Simulation summary

Calculations on the Si vacancy-H complex in the near-interface region of SiO2 on polar faces of 4H-SiC (in the 4H-SiC, 0.7 Å away from interface 1 with SiO2, Si face (0001)) with HSE06 (remark: one site in one model; the defect moves or rebonds away from this site; includes a wider rearrangement of the stack; the passivant doesn't stay bonded at the defect; its depth differs with its charge; not checked against measurements) yield a binding energy (positive if bound) relative to interstitial H 7.0 Å into the 4H-SiC (Fermi level at the VBM of 4H-SiC) of 1.28 eV.